1. Sr8PdPtAu2 (P2/m): DFT (r2SCAN) nearest-neighbour bond length d(Sr–Pt) 3.01 angstrom, nearest-neighbour bond length d(Sr–Pd) 3.04 angstrom, nearest-neighbour bond length d(Sr–Au) 3.13 angstrom
2. CsV2OS2 (P4/mmm): DFT (r2SCAN) nearest-neighbour bond length d(V–O) 1.98 angstrom, nearest-neighbour bond length d(V–S) 2.54 angstrom, nearest-neighbour bond length d(Cs–S) 3.57 angstrom
3. hexagonal Mn$_2$Sn (P6$_3$/mmc): DFT (r2SCAN) nearest-neighbour bond length d(Mn–Sn) 2.70 angstrom, Mn–Mn nearest-neighbor distance 2.81 angstrom
4. tetragonal V$_5$Pd$_4$Pt (P4/mmm): DFT (r2SCAN) Pd–Pd nearest-neighbor distance 2.71 angstrom, Pt–Pt nearest-neighbor distance 2.71 angstrom, V–V nearest-neighbor distance 2.71 angstrom
5. triclinic C$_{12}$H$_{14}$N$_2$O$_7$S (P$\bar{1}$): r²SCAN+rVV10 nearest-neighbour bond length d(H–O) 0.97 angstrom, nearest-neighbour bond length d(H–N) 1.01 angstrom, nearest-neighbour bond length d(C–H) 1.08 angstrom, nearest-neighbour bond length d(C–O) 1.23 angstrom, nearest-neighbour bond length d(C–N) 1.34 angstrom, C–C nearest-neighbor distance 1.38 angstrom
6. AgZn2 (Cm): DFT (r2SCAN) nearest-neighbour bond length d(Ag–Zn) 2.69 angstrom, Zn–Zn nearest-neighbor distance 2.72 angstrom
7. tetragonal BaPbCd$_2$F$_8$ (I$\bar{4}$m2): DFT (r2SCAN) nearest-neighbour bond length d(Cd–F) 2.38 angstrom, nearest-neighbour bond length d(Pb–F) 2.53 angstrom, nearest-neighbour bond length d(Ba–F) 2.61 angstrom
8. V2PdN (R3m): DFT (r2SCAN) nearest-neighbour bond length d(V–N) 1.97 angstrom, nearest-neighbour bond length d(V–Pd) 2.71 angstrom